When BaSrPdAg(110) [F-43m] (8.1 Å thin film) is calculated with DFT (PBEsol), the surface formation energy is 0.53 J/m².
When YTaN2(10-10) [R-3m] (3.7 Å thin film) is calculated with PET-OMat-S (machine-learned potential), the surface formation energy is 1.70 J/m².
We ran HSE06 hybrid DFT on the (010) surface of K2Li2HfSe4 [C2/m] (4.0 Å film) and found that its surface formation energy is 0.25 J/m².
When Zn2WMoN4(11-20) [P-6m2] (5.8 Å thin film) is calculated with DFT (PBEsol), the surface formation energy is 2.64 J/m².
When Ta4Mo(101) [I4/mmm] (9.5 Å thin film) is calculated with rMS-RPBEl (remark: doubtful: it includes the strain energy of another functional's geometry), the surface formation energy is 2.93 J/m².
When the (11-20) surface of SrSnS3 [R-3] (6.8 Å film) is calculated with DFT (PBEsol), the surface formation energy is 0.34 J/m².
When La3MnGa3Ge2(10-10) [P-62m] (6.2 Å thin film) is calculated with MACE-MPA-0 (machine-learned potential) (remark: not the ground state), the surface formation energy is 0.84 J/m².
We ran MACE-MPA-0 (machine-learned potential) on Y5Ag(110) [P4/mmm] (5.0 Å thin film) and found that its surface formation energy is 0.86 J/m².
We ran DFT (PBEsol) on Ta4CoP(101) [P4/mcc] (7.7 Å thin film) and found that its surface formation energy is 2.80 J/m².
We ran r2SCAN+SOC on Sr2Ir2CuSi3(010) [Amm2] (10.5 Å thin film) (remark: doubtful: it includes the strain energy of another functional's geometry) and found that its surface formation energy is 1.30 J/m².
We ran rVV10 on the (110) surface of V2WRh [P4/mmm] (8.6 Å film) (remark: doubtful: it includes the strain energy of another functional's geometry) and found that its surface formation energy is 2.71 J/m².
We ran DFT (PBEsol) on CoCrP2(001) [P2_1/m] (11.6 Å thin film) and found that its surface formation energy is 2.24 J/m².